Computed values

[transition-state theory on r²SCAN+rVV10] non-crystalline SiO2, one H2 molecule, at one supercell's bottleneck, ringed by 7 Si and 7 O atoms and centred 2.27 Å from the nearest atom of the empty host, with a closest H–O contact of 2.11 Å (remark: not checked against measurements; a learned potential made the glass; uncertain by an order of magnitude or more): log10 of the permeability in mol/(m s Pa) (that cell's, dilute gas, 25 °C) = -19.6, log10 of the permeability in mol/(m s Pa) (that cell's, dilute gas, 200 °C) = -17.1, log10 of the permeability in mol/(m s Pa) (that cell's, dilute gas, 400 °C) = -15.7, log10 of the permeability in mol/(m s Pa) (that cell's, dilute gas, 900 °C) = -14.3